According to HSE06, Bi2O2Te (I4/mmm, #139) (+1.6% biaxial strain in the (110) plane) has an E_strain of 4.912 meV/atom and a mean in-plane stress (negative in compression) of 2.360 GPa.